1. reaction NbCp(CO)4* → Nb(CO)4* + (Cp)* on Si-terminated NbSi2(10-12): RPBE//rev-vdW-DF2 (remark: this method puts whole depositions too far uphill; the surface itself rearranges) reaction energy at infinite separation of the adsorbed species -0.73 eV
2. a-SiO2 (4.1 OH/nm²), reaction O-H* + Ru(tmm)(CO)3 → O-Ru(CO)3(tmm·H)* (Ru(tmm)(CO)3 = tricarbonyl(trimethylenemethane)ruthenium) at a full inhibitor layer of (dimethylamino)trimethylsilane (bound by SiMe3(NMe2) + H* → SiC3H9* + C2H7N; 2.8 per nm²), 1.45 nm² periodic slab, gas held at 10 Pa: transition-state theory on ωB97M-V//r2SCAN+rVV10 (remark: not checked against measurements; an unconfirmed saddle; one patch of a glass that a learned potential made; the slab has a lower form; with estimated vibrations) activation energy of the reaction from the adsorbed state, from the local Arrhenius slope at 250 °C 2.70 eV, common logarithm of the forward reaction rate coefficient (per second, from the adsorbed state) at 250 °C -14.1, decadic logarithm of the reverse reaction rate constant, k in s⁻¹, at 250 °C 4.2, log10(forward TOF / s⁻¹) at 250 °C, without the back reaction -22.8